{"formula": "AlB2N2P", "sg": "Cm", "xc": "r2SCAN+D3(BJ)", "remark": "doubtful", "ΔHf [eV atom⁻¹]": -0.57}
{"formula": "HfNbO4", "sg": "Pc, monoclinic", "xc": "DFT-PBE", "ΔHf [eV atom⁻¹]": -2.98}
{"formula": "AgSn3", "sg": "P-6m2, hexagonal", "xc": "DFT (LDA)", "ΔHf [eV atom⁻¹]": 0.05}
{"formula": "W3VGeSi7", "sg": "Imm2, orthorhombic", "xc": "DFT-PBEsol", "ΔHf [eV atom⁻¹]": -0.41}
{"formula": "Nb2CrN3", "sg": "Immm", "xc": "DFT (LDA)", "remark": "doubtful: it includes the strain energy of another functional's geometry", "ΔHf [eV atom⁻¹]": -1.39}
{"formula": "W2TiMoO8", "sg": "Cm, monoclinic", "xc": "DFT-PBEsol", "ΔHf [eV atom⁻¹]": -2.20}
{"formula": "B12PbSn", "sg": "P4/mmm, tetragonal", "xc": "DFT-PBE", "ΔHf [eV atom⁻¹]": 0.15}
{"formula": "InBAs2", "sg": "P3m1", "xc": "DFT (LDA)", "ΔHf [eV atom⁻¹]": 0.28}
{"formula": "α-GeS", "xc": "r2SCAN+rVV10", "ΔHf [eV atom⁻¹]": -0.34, "expt.": "formation enthalpy = -69 kJ/mol (298 K)"}
{"formula": "BiRuO3", "sg": "R3m, rhombohedral", "xc": "MACE-MPA-0 (machine-learned potential)", "ΔHf [eV atom⁻¹]": -1.00}
{"formula": "MgIr2O4", "sg": "Fd-3m, cubic", "xc": "DFT (LDA)", "remark": "doubtful: it includes the strain energy of another functional's geometry", "ΔHf [eV atom⁻¹]": -1.28}
{"formula": "Nb7MoN8", "sg": "Pmm2, orthorhombic", "xc": "MACE-MPA-0 (machine-learned potential)", "ΔHf [eV atom⁻¹]": -0.96}
{"formula": "Hf2ZrSSe5", "sg": "P3m1, trigonal", "xc": "PET-OMat-S+D3(BJ) (machine-learned potential)", "ΔHf [eV atom⁻¹]": -1.40}
{"formula": "LaPd5", "sg": "P6/mmm, hexagonal", "xc": "MACE-MPA-0 (machine-learned potential)", "ΔHf [eV atom⁻¹]": -0.58}
{"formula": "Pb6S5Se", "sg": "P-6m2", "xc": "DFT (r2SCAN)", "remark": "doubtful: it includes the strain energy of another functional's geometry", "ΔHf [eV atom⁻¹]": -0.57}
{"formula": "Ti6BiSb", "sg": "P-6m2", "xc": "RPBE", "ΔHf [eV atom⁻¹]": -0.17}
{"formula": "thortveitite (Sc2Si2O7)", "sg": "C2/m, monoclinic", "xc": "DFT-PBEsol", "ΔHf [eV atom⁻¹]": -3.25}
{"formula": "ordered TiS0.5Se1.5", "sg": "P-3m1, trigonal", "case": "25% unlike-species pairs, P-3m1 ordering", "xc": "PBE+D3(BJ)", "ΔHf [eV atom⁻¹]": -1.20}
{"formula": "FePtPdNi", "sg": "Pmmm, orthorhombic", "xc": "MACE-MPA-0 (machine-learned potential)", "ΔHf [eV atom⁻¹]": -0.14}
{"formula": "TiMo3Se3Te5", "sg": "P3m1, trigonal", "xc": "rev-vdW-DF2", "ΔHf [eV atom⁻¹]": -0.49}
{"formula": "InGaSe3", "sg": "R-3c, rhombohedral", "xc": "SevenNet-l3i5 (machine-learned potential)", "ΔHf [eV atom⁻¹]": -0.31}
{"formula": "Mo2Ru3", "sg": "P-3m1, trigonal", "xc": "MACE-MPA-0 (machine-learned potential)", "ΔHf [eV atom⁻¹]": 0.15}
{"formula": "ScZrPd4", "sg": "F-43m, cubic", "xc": "PET-OMat-S (machine-learned potential)", "ΔHf [eV atom⁻¹]": -0.61}
{"formula": "Ge2SbInTe5", "sg": "P3m1, trigonal", "xc": "DFT (LDA)", "ΔHf [eV atom⁻¹]": -0.14}